First-principles data

1. CCHCHCO on the (110) surface of tungsten: rev-vdW-DF2 shortest C–W bond length between adsorbate and surface 2.02 Å, shortest O–W bond length between adsorbate and surface 2.11 Å, longest C-C bond length in the adsorbate 1.43 Å, carbon–hydrogen bond length in the adsorbate 1.09 Å, carbon–oxygen bond length in the adsorbate 1.42 Å